{"compound": "Zr5C3S2", "space_group": "R-3m, rhombohedral", "system": "(01-12) slab", "method": "DFT (r2SCAN)", "E_surf [J m⁻²]": 1.9}
{"compound": "VLi2KTe4", "space_group": "I-42m, tetragonal", "method": "r2SCAN+rVV10", "shear modulus [GPa]": 7, "Young's modulus [GPa]": 20}
{"compound": "SnCa2O2", "space_group": "P4/nmm, tetragonal", "method": "r2SCAN+rVV10", "crystal density [g/cc]": 4.54, "signed distance to the hull of all other phases (positive above) [meV per atom]": 154, "cohesive energy (E_coh) [eV per atom]": 5.19, "electronic density of states at the Fermi level N(EF) [per eV per atom]": 0.12}
{"compound": "ReN2H", "space_group": "R3m, rhombohedral", "method": "r2SCAN+rVV10", "crystal density [g/cc]": 10.20, "signed distance to the hull of all other phases (positive above) [meV per atom]": -70, "cohesive energy (E_coh) [eV per atom]": 5.24}
{"compound": "Cs2KYH4F2", "space_group": "I4/mmm", "method": "r2SCAN+U ΔSCF, scaled to measurement", "predicted lowest Ce³⁺ 4f → 5d excitation energy [eV]": 2.16}
{"compound": "Sc4TlPbB6", "space_group": "P3m1", "method": "DFT (r2SCAN)", "net magnetic moment μ [μ_B/atom]": 0.0}
{"compound": "Ba23Sr6NiO30", "space_group": "P1", "method": "PBE0", "remark": "the magnetic order is undecided", "max. atomic moment [μB]": 1.57}
{"compound": "ThTl2Te3", "space_group": "C2/m, monoclinic", "system": "(001) slab", "method": "DFT (r2SCAN)", "ionisation energy [eV]": 4.4}
{"compound": "AlGeTe", "space_group": "R-3m, rhombohedral", "method": "r2SCAN+D4", "formation energy per atom [eV per atom]": -0.3}
{"compound": "BiPb2TlTe4", "space_group": "P4/mmm, tetragonal", "method": "r2SCAN+rVV10", "calculated Eg [eV]": 0.0}
{"compound": "Sm2Ge2O7 pyrochlore", "method": "r2SCAN+rVV10", "crystal density [g/cc]": 7.33, "signed distance to the hull of all other phases (positive above) [meV per atom]": 7}
{"compound": "Mo4SnZn3O16", "space_group": "Cm, monoclinic", "method": "DFT (r2SCAN)", "net magnetic moment μ [μ_B/atom]": 0.0}
{"compound": "Al2ScTe4", "space_group": "P63mc, hexagonal", "method": "rev-vdW-DF2", "net magnetic moment μ [μ_B/atom]": 0.0}
{"compound": "1T-ZrS2", "space_group": "P-3m1", "method": "r2SCAN+rVV10", "net magnetic moment μ [μ_B/atom]": 0.0}
{"compound": "LaSr3AsSe3", "space_group": "I-43m, cubic", "system": "(310) slab", "method": "r2SCAN+rVV10", "E_surf [J m⁻²]": 0.7}
{"compound": "Nb3Si5As", "space_group": "C2, monoclinic", "method": "r2SCAN+rVV10", "net magnetic moment μ [μ_B/atom]": 0.0}
{"compound": "InLi5As2Te", "space_group": "I-4m2, tetragonal", "method": "r2SCANh", "atomic volume [Å³/atom]": 21}
{"compound": "Ge2Nb5S10", "space_group": "Cmcm, orthorhombic", "method": "r2SCAN+rVV10", "crystal density [g/cc]": 4.72, "signed distance to the hull of all other phases (positive above) [meV per atom]": 9, "cohesive energy (E_coh) [eV per atom]": 5.39, "electronic density of states at the Fermi level N(EF) [per eV per atom]": 0.20}
{"compound": "TaSc4C4Br", "space_group": "R-3m, rhombohedral", "method": "DFT (r2SCAN)", "calculated Eg [eV]": 0.0}
{"compound": "ordered Cs0.5K0.5Si", "space_group": "C2/c, monoclinic", "method": "hybrid DFT (HSE06)", "calculated Eg [eV]": 1.8}
{"compound": "In16Ni18RbCsSb4", "space_group": "R3m, rhombohedral", "method": "r2SCAN+rVV10", "atomic volume [Å³/atom]": 19}
{"compound": "InZn5Te6", "space_group": "R3m, rhombohedral", "method": "DFT (r2SCAN)", "formation energy per atom [eV per atom]": -0.5}
{"compound": "Rh2Ni17O20", "space_group": "P-1, triclinic", "method": "r2SCAN+U", "calculated Eg [eV]": 1.9}
{"compound": "FeMn2", "space_group": "I4/mmm, tetragonal", "system": "(103) slab", "method": "DFT (r2SCAN)", "remark": "on (103), next to Mn", "r²SCAN barrier height ΔE‡ for dissociating adsorbed N2 [eV]": 1.63, "N2 dissociation barrier starting from the gas-phase molecule at the r2SCAN level [eV]": 0.47, "r2SCAN dissociative adsorption energy of N2 (adjacent fragments) [eV]": -1.07, "energy of the N2 dissociation transition state with the r2SCAN functional [eV]": 0.47}
{"compound": "CaO", "space_group": "P63/mmc, hexagonal", "system": "(20-21) slab", "measured": "CaO (Fm-3m): mean surface energy 1.31 J/m² (heat of solution)", "method": "DFT (r2SCAN)", "remark": "may be polar", "E_surf [J m⁻²]": 1.3}
{"compound": "ZnAg2GeTe4", "space_group": "I-4, tetragonal", "method": "the study of doping limits (r2SCAN, against HSE06's band edges)", "n-type dopability limit below the conduction-band minimum (CBM) [eV]": 0.21, "p-type Fermi-level pinning energy above the valence-band maximum [eV]": -0.13}
{"compound": "FeLi3O4", "space_group": "P2/c, monoclinic", "method": "r2SCAN+U", "calculated Eg [eV]": 1.6}
{"compound": "Ca3Ag8PbV16O48", "space_group": "P422", "method": "r2SCANh", "atomic volume [Å³/atom]": 14}
{"compound": "Sc2RhTe6", "space_group": "P-31m", "method": "rev-vdW-DF2", "atomic volume [Å³/atom]": 28}
{"compound": "Ag3PO4", "space_group": "P-43n", "method": "DD-r2SCANH with spin-orbit coupling", "energy by which the lowest direct gap exceeds the band gap with the DD-r2SCANH functional [eV]": 0.13}
{"compound": "CsLiSn2", "space_group": "P63/mmc", "method": "r2SCAN+rVV10", "formation energy per atom [eV per atom]": -0.4}
{"compound": "CuGeAsS", "space_group": "R3m, rhombohedral", "method": "hybrid DFT (HSE06)", "calculated Eg [eV]": 0.4}